Simulation summary

Within PET-OMat-S (machine-learned potential), rhombohedral HgCdSSe (R3m, no. 160) is found to have a mean atomic volume of 28.4 Å³ per atom.

orthorhombic calcium strontium titanium oxide (CaSrTi2O6) (Amm2, no. 38) was studied in SevenNet-l3i5 (machine-learned potential), where its mean atomic volume equals 12.2 Å³ per atom.

tetragonal hafnium lead germanide (HfPbGe2) (P-4m2, no. 115) was studied in rSCAN (remark: doubtful), where its near-Fermi-level density of states (DOS, window half-width ≈ 0.2 eV) equals 0.160 states/eV per atom.

Na3Cu3NAs (Pmmm) (on the lattice of Ag3Cu3NAs) was studied in GGA-PBE, where its average nearest-neighbor distance ⟨dNN⟩ equals 2.151 angstrom and its average distance from the Na site to its 2 nearest neighbors equals 2.376 angstrom.

Within SCAN, SnSi3C2Ge2 (Cmm2) (remark: doubtful: it includes the strain energy of another functional's geometry) is found to have an E_f of 0.39 eV atom⁻¹.

In3GaSe2S2 (P3m1) (-2% biaxial strain in the (0001) plane) was studied in PBE+D3(BJ), where its mean atomic volume equals 25.9 Å³ per atom.

Within HSE06@PBE, monoclinic ordered Sn0.5Si0.5O2 (Pc, no. 7) (-2% biaxial strain in the (001) plane) is found to have a calculated minimum direct band gap of 4.603 eV.

monoclinic ordered Sn0.25Ge0.75Te (C2/m, no. 12) (-3.6% uniaxial strain along [100], other dimensions held) was studied in r²SCAN, where its ΔE vs. the undeformed cell equals 10.56 meV/atom and its uniaxial normal stress (compression negative) equals -3.291 GPa.